{"formula": "reaction of HF with Si(OH)2(OSiH3)(CH2SiH3) in water to give SiH3(OH) and SiF(OH)2(CH2SiH3)", "case": "1 M undissociated species in pure water, implicit solvent only", "xc": "PBE0-D3(BJ)/SMD//B3LYP-D4", "remark": "checked against only a few measurements; the continuum hydrates HF too weakly", "Gibbs free energy of reaction at 25 °C [kJ/mol]": -29.9}
{"formula": "the aqueous reaction H2O2 + Zn(OH)(OIn(OH)2(H2O))(H2O)2 → Zn(OH)(OOH)(H2O)2 + In(OH)3(H2O)", "case": "undissociated molecules at 1 mol/L in pure water, no explicit solvent", "xc": "LC-ωPBE-D3(BJ)/SMD//B3LYP-D4", "remark": "checked against only a few measurements", "Gibbs free energy of reaction at 25 °C [kJ/mol]": 67.2}